r2SCANh run on NaCuSe2 [Pnnm] finished: net spin moment = 0.00 μ_B/atom
r2SCAN0 run on Ba3TiO5 [I4/mcm] finished: net spin moment = 0.00 μ_B/atom
r²SCAN run on Mg3Pd [P63/mmc] finished: net spin moment = 0.00 μ_B/atom
r²SCAN run on Sr2La2MgTi3O12 [P1] finished: net spin moment = 0.00 μ_B/atom